Simulation summary

Calculations on potassium barium neptunium oxide (K<sub>2</sub>Ba<sub>2</sub>NpO<sub>6</sub>) [C2/m] with r2SCAN+U yield an abs(m<sub>spin</sub>) on Np (SOC) of 0.98 μB and a total spin magnetization with SOC of 0.95 μB per formula unit.